First-principles data

hybrid DFT (HSE06) predicts that SnGe₁₂Si₃ in P3m1 has a calculated HOMO-LUMO gap of 0.125 eV.

MACE-MPA-0 (machine-learned potential) predicts that Cu₃Au₂Pt₂ in P-1 has an atomic volume of 15 Å3/atom.

BEEF-vdW gives the (001) surface of Ti5VRh6 in Immm (12.1 Å film) (remark: doubtful: it includes the strain energy of another functional's geometry) an E_surf of 2.1 J/m².

DFT (PBEsol) predicts that Cd incorporated on the Mg sublattice in Rh₃Mn₂Mg in P4/mmm (1 in 4) has a DOS within ~0.4 eV of E_F of 0.796 states/eV per atom, a spin polarisation in the vicinity of the Fermi level of 65.72 % and a maximum spin magnetic moment on a single atom of 3.260 Bohr magnetons.

DFT (r2SCAN) predicts that diiron boride(100) in I4/mcm (7.5 Å film) has a total magnetic moment per atom of 1.6 μB per atom.

DFT (r2SCAN) predicts that F substituting for O in CuO in P42/mmc (25% F) has a DOS within ~0.4 eV of E_F of 0.672 states/eV per atom.

hybrid DFT (HSE06) gives SnCu₂SSe₂(110) in Cmc2₁ (11.8 Å film) an electron affinity (EA) of 4.7 eV.

r2SCAN+rVV10 predicts that Lu incorporated on the Ta sublattice in wolframite indium tantalate (1 in 4) (remark: doubtful: it includes the strain energy of another functional's geometry) has a substitutional energy of 4.4 eV.

DFT (r2SCAN) gives CoCeGe₃(100) in I4mm (4.3 Å film) a work function φ of 4.4 eV.

optPBE-vdW gives Mg₃Ba(10-11) in P6₃/mmc (8.2 Å film) (remark: doubtful) a DOS within ~0.2 eV of E_F of 0.963 states/eV per atom.

DFT (LDA) predicts that Li incorporated on the Co sublattice in CoNa₂Se₂ in Ibam (1 in 6) (remark: not the ground state) has a DOS within ~0.4 eV of E_F of 0.714 states/eV per atom, a spin polarisation in the vicinity of the Fermi level of -37.80 %, a total magnetization of the cell of 13.72 Bohr magnetons and a maximum spin magnetic moment on a single atom of 2.043 Bohr magnetons.

DFT (PBEsol) gives a neutral Zr vacancy in a sheet of HfZrS2Te2 (36-atom cell) (remark: doubtful) a work function φ of 5.5 eV.